Computed values

Crystal, Space group, Theory, Result
Ca2CSb, I4/mmm, r2SCAN, E_form -0.8 eV per atom
ZnP3S3, P-1, HSE06, calculated VBM–CBM gap 1.6 eV
Pd3Be, I-42m, "r2SCAN, from the Fermi surface", directionally averaged Drude plasma energy 3.30 eV
hafnium silicon selenide, P4/nmm, PBEsol, net spin moment 0.0 μB per atom
RbMg2InCl6, P21/m, HSE06+D3, calculated VBM–CBM gap 4.4 eV
hafnium diselenide, P-3m1, r2SCAN, conduction-band effective mass 0.49 m_0
NaMgPd2, P4/mmm, PBEsol, electrical resistivity at 300 K 3 uOhm cm
Li3PO2S2, P21, HSE06, calculated minimum direct band gap 4.87 eV
YAuSiH, P-3m1, PBEsol, lowest principal resistivity ρ_min at 300 K (phonon scattering only) 29.73 uOhm cm; resistivity anisotropy ρ_max/ρ_min 1.31; ρ_ph(77 K) from Ziman's resistivity formula 6.07 uOhm cm; phonon-limited TCR at 300 K 0.378 % per K; Drude scattering time τ at 300 K 9.6 fs; plasma frequency (PBEsol) 3.80 eV
Ga(NH2)F2, Cmcm, r2SCAN+rVV10, E_form -1.6 eV per atom
NaTa(BO3)2, R-3, r2SCAN, density 4.88 g cm⁻³; formation energy ΔE_cp relative to the most competing phases 20 meV per atom; atomization energy per atom 6.58 eV per atom
Ir4Te7Se, P3m1, anisotropic Eliashberg theory in PBEsol, superconducting critical temperature T_c (anisotropic Migdal–Eliashberg) 4.8 K
Cs4RbAu2Cl3, Amm2, r2SCAN+rVV10, net spin moment 0.0 μB per atom
Zr5Po3Cl22, P1, HSE06+D3, calculated VBM–CBM gap 1.7 eV
FrB3O5, P212121, DD-r2SCANH with spin-orbit coupling, excess of the smallest direct bandgap over the fundamental bandgap at the DD-r2SCANH level 0.02 eV
Sc3HgC, Pm-3m, r2SCAN, "total solar absorptance of a smooth, flat surface 55 %; plasmonic quality factor −ε_1/ε_2 at 633 nm 0.00; 633 nm reflectivity 41 %"